First-principles data

HSE06 gives Li3 Mn1 Se6 Ti2 (space group #2) a computed band gap of 1.21 eV.